Simulation summary

L12 Mn3Ge (Pm-3m), +0.8% biaxial strain in the (111) plane / GAM / net magnetic moment: 2.79 μB per atom [measured: unstrained Mn3Ge (D0_22, I4/mmm): saturation moment per atom = 0.23 μB (298 K, composition Mn3.4Ge)]
Fe2Co5Ni (I4/mmm), -3% uniaxial strain along [001] / DFT-r2SCAN / net magnetic moment: 1.91 μB per atom
BaMnSb₂ (P4/nmm, #129) / DFT-PBEsol / net magnetic moment: 0.00 μB per atom
Fe (Fm3̄m, #225), +0.5% uniaxial deformation along [111] / rMS-RPBEl (remark: doubtful) / net magnetic moment: 2.67 μB per atom [measured: unstrained Fe (bcc α): saturation moment per atom = 2.2 μB]